DFT results

HfSeTe (space group Cm), point defect Sb_Te (site 4 of 5), 1 of 10 replaced | rev-vdW-DF2 (remark: doubtful: it includes the strain energy of another functional's geometry) | substitution energy: 1.33 eV
wurtzite-kesterite Ag₂ZnSiS₄, point defect Se_S (site 2 of 4), 1 of 16 replaced | DFT-LDA (remark: doubtful: it includes the strain energy of another functional's geometry) | substitution energy: 0.56 eV
Heusler LiNi₂Ge (space group Fm-3m), point defect Pt_Ni, 1 of 16 replaced | BLYP (remark: doubtful: it includes the strain energy of another functional's geometry) | substitution energy: -0.34 eV
Pd2In (space group Pnma), Au substituting for Pd (site 1 of 2), 1 in 16 | HSE06 hybrid DFT | substitution energy: 0.53 eV
Ba₂Ag₃Al₄Sn (space group C222), point defect Ge_Al (site 3 of 3), 1 of 12 replaced | r2SCAN+SOC (remark: doubtful: it includes the strain energy of another functional's geometry) | substitution energy: -0.27 eV
BaGaSnH (space group P3m1), point defect Sb_Sn, 1 of 9 replaced | PET-MAD-S 1.6 (machine-learned potential) | substitution energy: -0.45 eV
BaMg₆Sn₂ (space group P4/mmm), point defect Al_Mg (14-fold site), 1 of 24 replaced | r2SCAN+SOC (remark: doubtful) | substitution energy: 0.32 eV
Sr3Cu4Al2 (space group C2/m), Y substituting for Sr (15-fold site), 1 in 9 | GGA-PBEsol | substitution energy: -0.38 eV